HISS gives As_Ge at a Ge dangling-bond site backed by three Ge atoms near the Ge(001)/GeO₂ interface (Ge side of interface 2, d = 1.4 Å) (remark: one site in one model; not checked against measurements) a passivation reaction energy (negative if exothermic) exchanging atoms with grey As and Ge (Fermi level at mid-gap of Ge) of -0.81 eV.